Simulation summary

MnP-type NiSi(010) / C (12.3 atoms/nm²) / MnP-type NiSi(010) stack, sequence from the lowest layer up, close-packed atomic rows parallel to each other by DFT (PBEsol) (remark: the same calculation in r2SCAN missed its lab check; an idealized interface; the parted faces rebuild; a lower structure may exist) => W_sep,min 2.75 J/m^2